HSE predicts that GaInCu₂SeTe₃ (P1, No. 1) (6 GPa) has a calculated band gap of 1.4 eV.

HSE predicts that Nb₂Lu₂S₃O₅ (P1, No. 1) has a calculated band gap of 2.4 eV.

HSE gives B₃P₂Sb (P3m1, No. 156) (under biaxial strain of +1% in the (0001) plane, other dimensions fixed) a calculated band gap of 0.9 eV.

r²SCAN predicts that InY₂MgO (P4/mmm, No. 123) has a calculated band gap of 0.0 eV.

r2SCAN-L gives Lu₂C₃N₆ (R3̄c, No. 167) a calculated band gap of 4.2 eV.

MS2 predicts that Al₂B₃P₅ (Imm2, No. 44) has a calculated band gap of 0.6 eV.

HSE predicts that Pt₉NiMn₂ (P3̄m1, No. 164) (+2.4% equibiaxial strain in (0001)) has a calculated band gap of 0.0 eV.

mTASK predicts that GaAuSe₂ (I4̄2d, No. 122) (remark: doubtful: so small a gap may close between the k-points) has a calculated band gap of 0.1 eV.

r2SCAN+D3(BJ) predicts that InSbS3 (C2/m) has a calculated band gap of 1.3 eV.

r²SCAN predicts that HfW2ZrSi4 (Pm) has a calculated band gap of 0.0 eV.

GGA-PBEsol gives CdZn₄S₃Te₂ (P1, No. 1) a calculated band gap of 1.3 eV.

HSE predicts that BiYOS₂ (Ima2, No. 46) has a calculated band gap of 2.2 eV.